With DD-PBE0 on HSE06 geometries, we obtain for substitutional bismuth on the zinc site (BiZn) in zinc monoxide (ZnO) (charge +2, spin 1/2, about C3v symmetry, nucleus: O with 3 Zn at 2.05 to 2.08 Å and 1 Bi at 2.10 Å, with the most spin, mean of 3 alike) a ¹⁷O isotropic hyperfine coupling constant of -62.5 MHz, a ¹⁷O anisotropic HFCC A_aniso (A∥ = A_iso + 2A_aniso) of -33.8 MHz, an eQV_zz/h at the ¹⁷O nucleus of -4.31 MHz and a net unpaired spin inside the atomic Voronoi polyhedron of 0.192 electrons.

With HSE, we obtain for a magnesium–silicon defect pair (MgAl–SiAl) in theta-aluminium oxide in C2/m (charge -1, spin 1/2, on the Al site with 4 O at a mean 1.77 Å and the Al site with 6 O at a mean 1.93 Å, about C1 symmetry, nucleus: O with 1 Si at 1.77 Å and 3 Al at 1.96 to 2.03 Å, 1.77 Å from the atom with the most spin) (remark: this charge is never the stable one) a ¹⁷O isotropic hyperfine coupling constant of -116 MHz, a ¹⁷O anisotropic HFCC A_aniso (A∥ = A_iso + 2A_aniso) of -9.91 MHz, an eQV_zz/h at the ¹⁷O nucleus of -2.71 MHz, a η of 0.35, a net unpaired spin inside the atomic Voronoi polyhedron of 0.079 electrons and an integrated s spin density inside the atomic PAW sphere of 0.012 electrons.

Calculations on an oxygen–titanium defect pair (OC–TiSi) in 4H-carborundum in P6_3mc (4H polytype, charge +1, spin 1/2, on the hexagonal site of C and the quasi-cubic site of Si, about Cs symmetry, nucleus: O with 3 Si at 1.90 to 1.92 Å and 1 Ti at 2.13 Å, part of the defect, 2.13 Å from the atom with the most spin) with HSE yield a ¹⁷O isotropic hyperfine coupling constant of -1.67 MHz, a ¹⁷O anisotropic HFCC A_aniso (A∥ = A_iso + 2A_aniso) of -2.68 MHz, an eQV_zz/h at the ¹⁷O nucleus of 4.21 MHz, a η of 0.06, a net unpaired spin inside the atomic Voronoi polyhedron of 0.035 electrons and a p contribution to the site's PAW-sphere spin magnetisation of 0.004 electrons.

Calculations on a silicon–titanium defect pair (SiHf–TiHf) in monoclinic hafnium dioxide in P2_1/c (charge +1, spin 1/2, about C1 symmetry, nucleus: O with 3 Hf at 2.06 to 2.16 Å, 2.57 Å from the atom with the most spin) with PBEsol on HSE06 geometries (remark: a lower, rearranged state exists) yield a ¹⁷O isotropic hyperfine coupling constant of -4.86 MHz, a ¹⁷O anisotropic HFCC A_aniso (A∥ = A_iso + 2A_aniso) of -3.07 MHz, an eQV_zz/h at the ¹⁷O nucleus of -1.14 MHz and a net unpaired spin inside the atomic Voronoi polyhedron of 0.018 electrons.

Calculations on a carbon–germanium defect pair (CO–GeZr) in monoclinic zirconium oxide (charge +1, spin 1/2, on the O site with 4 Zr at a mean 2.21 Å, about C1 symmetry, nucleus: O with 3 Zr at 2.01 to 2.16 Å, 3.11 Å from the atom with the most spin) with r²SCAN on HSE06 geometries (remark: this charge is never the stable one; in a test radical the isotropic part was over 25% off the all-electron value) yield a ¹⁷O isotropic hyperfine coupling constant of -4.65 MHz and a ¹⁷O anisotropic HFCC A_aniso (A∥ = A_iso + 2A_aniso) of -2.49 MHz.

Calculations on a hafnium–vacancy defect pair (HfGa–VGa) in beta-gallia in C2/m (charge 0, spin 1, on the Ga site with 4 O at a mean 1.84 Å and the Ga site with 4 O at a mean 1.84 Å, about C2h symmetry, nucleus: O with 2 Ga at 1.98 to 1.99 Å, with the most spin, mean of 2 alike) with DD-PBE0 on HSE06 geometries yield a ¹⁷O isotropic hyperfine coupling constant of -23.6 MHz, a ¹⁷O anisotropic HFCC A_aniso (A∥ = A_iso + 2A_aniso) of -68.1 MHz, an eQV_zz/h at the ¹⁷O nucleus of -14.9 MHz and a net unpaired spin inside the atomic Voronoi polyhedron of 0.943 electrons.

With DD-PBE0 on HSE06 geometries, we obtain for a titanium–oxygen defect pair (Ti_In–O_i) in cubic indium sesquioxide (charge +2, spin 1/2, on the In site with 6 O at a mean 2.19 Å, about C1 symmetry, nucleus: O with 1 O at 1.31 Å, 1 Ti at 2.13 Å and 1 In at 2.27 Å, part of the defect and with the most spin) a ¹⁷O isotropic hyperfine coupling constant of -44.4 MHz, a ¹⁷O anisotropic HFCC A_aniso (A∥ = A_iso + 2A_aniso) of -93.5 MHz and a net unpaired spin inside the atomic Voronoi polyhedron of 0.529 electrons.

With HSE, we obtain for a phosphorus–yttrium defect pair (PSi–YZr) in zircon (ZrSiO4) (charge +1, spin 1/2, about Cs symmetry, nucleus: O with 1 Si at 1.63 Å and 2 Zr at 2.15 to 2.27 Å, 2.72 Å from the atom with the most spin, mean of 2 alike) a ¹⁷O isotropic hyperfine coupling constant of -4.55 MHz, a ¹⁷O anisotropic HFCC A_aniso (A∥ = A_iso + 2A_aniso) of -6.57 MHz, an eQV_zz/h at the ¹⁷O nucleus of -2.51 MHz, a η of 0.72, a net unpaired spin inside the atomic Voronoi polyhedron of 0.036 electrons and an integrated s spin density inside the atomic PAW sphere of 0.001 electrons.

With PBEsol on HSE06 geometries, we obtain for an yttrium–yttrium defect pair (YGe–YGe) in alpha-quartz germanium oxide in P3_121 (charge -1, spin 1/2, about C1 symmetry, nucleus: O with 2 Ge at 1.77 to 1.93 Å and 1 Y at 2.37 Å, part of the defect, 2.42 Å from the atom with the most spin) (remark: this charge is never the stable one) a ¹⁷O isotropic hyperfine coupling constant of -3.57 MHz, a ¹⁷O anisotropic HFCC A_aniso (A∥ = A_iso + 2A_aniso) of -13.3 MHz and a net unpaired spin inside the atomic Voronoi polyhedron of 0.076 electrons.

With DD-PBE0 on HSE06 geometries, we obtain for substitutional niobium on the magnesium site (NbMg) in magnesium monoxide (MgO) (charge +2, spin 1/2, about D4h symmetry, nucleus: O with 1 Nb at 2.00 Å and 5 Mg at 2.18 to 2.27 Å, 2.0 Å from the atom with the most spin, mean of 2 alike) a ¹⁷O isotropic hyperfine coupling constant of 2.31 MHz, a ¹⁷O anisotropic HFCC A_aniso (A∥ = A_iso + 2A_aniso) of -0.83 MHz, an eQV_zz/h at the ¹⁷O nucleus of 0.46 MHz and a net unpaired spin inside the atomic Voronoi polyhedron of -0.004 electrons.

With r²SCAN on HSE06 geometries, we obtain for interstitial H next to interstitial H in cubic Y2O3 in Ia-3 (charge +1, spin 1/2, about C1 symmetry, nucleus: O with 4 Y at 2.26 to 2.33 Å and 1 H at 2.40 Å, 2.4 Å from the atom with the most spin) (remark: this charge is never the stable one; in a test radical the isotropic part was over 25% off the all-electron value) a ¹⁷O isotropic hyperfine coupling constant of -20.7 MHz and a ¹⁷O anisotropic HFCC A_aniso (A∥ = A_iso + 2A_aniso) of -12.6 MHz.

With r²SCAN on HSE06 geometries, we obtain for substitutional bismuth on the titanium site (BiTi) in anatase titanium(IV) oxide in I4_1/amd (charge 0, spin 1/2, about D2d symmetry, nucleus: O with 3 Ti at 1.88 to 2.04 Å, 4.35 Å from the atom with the most spin, mean of 4 alike) (remark: this charge is never the stable one; in a test radical the isotropic part was over 25% off the all-electron value) a ¹⁷O isotropic hyperfine coupling constant of -5.98 MHz and a ¹⁷O anisotropic HFCC A_aniso (A∥ = A_iso + 2A_aniso) of -2.55 MHz.